With DFT-PBE, we obtain for the strontium lead titanium oxide SrPbTi2O6 in No. 123 (+1.2% isotropic strain within the (001) plane) a total energy per atom referenced to zero strain of 3.498 meV per atom and an avg. in-plane stress (+ = tension) of 3.673 GPa.

Calculations on the indium scandium aluminum oxide InSc2AlO6 in No. 146 (+1.5% isotropic strain within the (0001) plane) with DFT-HSE06 (remark: doubtful: it includes the strain energy of another functional's geometry) yield a total energy per atom referenced to zero strain of -3.135 meV per atom.

With GFN1-xTB (tight binding), we obtain for anatase (titania) (uniaxial strain ε = +2% along [110]) a total energy per atom referenced to zero strain of 2.313 meV per atom and a uniaxial normal stress (compression negative) of 3.648 GPa.

Calculations on rock-salt ZrC in Fm-3m (+1.5% uniaxial strain along [001]) with PET-MAD-S 1.6 (machine-learned potential) yield a total energy per atom referenced to zero strain of 3.814 meV per atom and a uniaxial normal stress (compression negative) of 5.994 GPa.

With PBEsol+U, we obtain for the tungsten molybdenum oxide WMoO6 in No. 225 (+3% equibiaxial strain in (001), other strain components zero) a total energy per atom referenced to zero strain of 39.70 meV per atom and an avg. in-plane stress (+ = tension) of 15.14 GPa.

With r2SCAN+D4, we obtain for CuHFCl in No. 160 (+2% isotropic strain within the (0001) plane) a total energy per atom referenced to zero strain of 3.925 meV per atom and an avg. in-plane stress (+ = tension) of 1.820 GPa.

Calculations on the Fe-Co-Pt compound Fe4CoPt5 in No. 123 (uniaxial strain ε = -1.5% along [100]) with EAM (force field) yield a total energy per atom referenced to zero strain of 1.498 meV per atom and a uniaxial normal stress (compression negative) of -2.527 GPa.

Calculations on a 2D form of tungsten disulphide (in-plane uniaxial ε = +1%, ⊥ shortest lattice translation) with DFT-PBE yield a total energy per atom referenced to zero strain of 1.284 meV per atom and a 2D uniaxial stress σ (positive in tension) of 1.393 N/m.

Calculations on CdZnC4N4S4 in No. 82 (-1.2% isotropic strain within the (001) plane) with DFT-PBEsol yield a total energy per atom referenced to zero strain of 0.327 meV per atom and an avg. in-plane stress (+ = tension) of -0.206 GPa.

With PET-OMAD-S (machine-learned potential), we obtain for a 2D form of indium gallium selenide InGaSe2 (in-plane εxx = εyy = +2%) a total energy per atom referenced to zero strain of 6.102 meV per atom and a mean normal membrane stress (tension positive) of 1.437 N/m.

Calculations on the Ru-Fe-Pt compound RuFe2Pt in No. 123 (uniaxial strain ε = -0.8% along [110]) with PET-OMat-S (machine-learned potential) yield a total energy per atom referenced to zero strain of 0.630 meV per atom and a uniaxial normal stress (compression negative) of -1.909 GPa.

Calculations on the Co-Al compound Co2Al5 in No. 12 (+1.6% isotropic strain within the (100) plane) with PET-OMAD-S (machine-learned potential) yield a total energy per atom referenced to zero strain of 4.900 meV per atom and an avg. in-plane stress (+ = tension) of 3.527 GPa.

With non-SCC DFTB (tight binding), we obtain for stishovite (silicon dioxide) in No. 136 (shear strain of +4.5% between the [001] and [110] directions) a total energy per atom referenced to zero strain of 13.33 meV per atom and a τ of 12.70 GPa.

With DFT-PBEsol, we obtain for willemite-II silicon nitride (uniaxial strain ε = -2% along [111]) a total energy per atom referenced to zero strain of 6.123 meV per atom and a uniaxial normal stress (compression negative) of -10.28 GPa.

Calculations on the barium strontium fluoride BaSrF4 in No. 129 (+1% equibiaxial strain in (001), other strain components zero) with DFT-PBEsol yield a total energy per atom referenced to zero strain of 1.015 meV per atom and an avg. in-plane stress (+ = tension) of 1.457 GPa.

With DFT (LDA), we obtain for trigonal GST-147 (+1% isotropic strain within the (0001) plane) a total energy per atom referenced to zero strain of 1.498 meV per atom and an avg. in-plane stress (+ = tension) of 0.787 GPa.

With EAM (force field), we obtain for B2 nickel monoaluminide (+1.5% equibiaxial strain in (001), other strain components zero) a total energy per atom referenced to zero strain of 5.059 meV per atom and an avg. in-plane stress (+ = tension) of 4.601 GPa.

Calculations on Ti4C3N in No. 166 (-1% isotropic strain within the (0001) plane) with GFN1-xTB (tight binding) yield a total energy per atom referenced to zero strain of 2.813 meV per atom and an avg. in-plane stress (+ = tension) of -4.942 GPa.

With MACE-MPA-0+D3(BJ) (machine-learned potential), we obtain for TiPBr in No. 156 (-1% isotropic strain within the (0001) plane) a total energy per atom referenced to zero strain of 1.209 meV per atom and an avg. in-plane stress (+ = tension) of -0.877 GPa.

With DFT-PBE, we obtain for Si4GeC3 in No. 8 (uniaxial strain ε = +1.5% along [010]) (remark: doubtful) a total energy per atom referenced to zero strain of 1.619 meV per atom and a uniaxial normal stress (compression negative) of 2.396 GPa.

With MACE-MPA-0 (machine-learned potential), we obtain for Ag2SiTeO6 in No. 146 (+3.6% isotropic strain within the (0001) plane) a total energy per atom referenced to zero strain of 26.75 meV per atom and an avg. in-plane stress (+ = tension) of 9.050 GPa.

Calculations on La3GdPt4Bi4 in P-43m (-0.75% uniaxial strain along [001]) with MACE-MPA-0 (machine-learned potential) yield a total energy per atom referenced to zero strain of 0.486 meV per atom and a uniaxial normal stress (compression negative) of -0.758 GPa.

With PET-MAD-S 1.6 (machine-learned potential), we obtain for Li3Al2 in R-3m (+3% biaxial strain in the (0001) plane) a total energy per atom referenced to zero strain of 10.97 meV per atom and an avg. in-plane stress (+ = tension) of 3.365 GPa.

Calculations on K2S2O4ClF in Pm (-2% uniaxial strain along [100]) with DFT-PBEsol yield a total energy per atom referenced to zero strain of 1.080 meV per atom and a uniaxial normal stress (compression negative) of -0.722 GPa.